With r²SCAN, we obtain for Ca<sub>6</sub>NbO<sub>8</sub> (calcium niobium oxide) (No. 225) a bandgap pressure coefficient α<sub>P</sub> of -15.9 meV/GPa, a calculated derivative of the band gap with respect to ln V of 1.74 eV, a calculated direct band gap deformation potential ∂E<sub>g</sub>,dir/∂ln V of 1.14 eV, a logarithmic derivative of the magnetic moment with respect to volume of 0.15 and a bulk modulus (K) of 110 GPa.
Calculations on intermetallic La<sub>3</sub>Ir<sub>4</sub>Sn<sub>4</sub> (No. 217) with r²SCAN yield a G-modulus of 34.2 GPa, an E-modulus of 94.0 GPa, a transverse contraction ratio of 0.37, a crystal density of 10.5 g/cm³, a bulk modulus (K) of 123 GPa and an A^U of 1.2.